DFT results

* Ca₂MgRuO₆ (P2₁/c), (001) slab, Ca₂O₂ termination above 2 O: r2SCAN meta-GGA work function 4.4 eV